{"compound": "AlN", "system": "Si_Al–Ge_Al complex, most favourable atomic arrangement for each defect charge", "method": "DFT-HSE06", "remark": "the pair may not be bound; not checked against measurements", "relaxation volume for q = +2, EF at the VBM [Å3]": -2.2, "V_rel (q = +2, EF = CBM) [Å3]": 11.7, "biaxial strain coefficient of the formation energy ((001) plane, tensile strain positive) in charge state +2, Fermi energy at the valence-band maximum [meV/%]": 261, "strain derivative of the defect formation energy for uniaxial stress along [100] (tensile strain positive), charge state +2, EF at the VBM, minimum over defect orientations [meV/%]": 92, "strain coefficient of the formation energy (tension positive) for uniaxial loading along [100] with free lateral relaxation, most positive over orientations, charge +2, Fermi level at EV [meV/%]": 94}
{"compound": "cubic O3Y2", "system": "Al_i, in the energetically most favorable arrangement on its migration route", "method": "DFT-PBEsol", "remark": "not checked against measurements", "relaxation volume for q = +3, EF at the VBM [Å3]": 16.2, "V_rel (q = +3, EF = CBM) [Å3]": 28.5}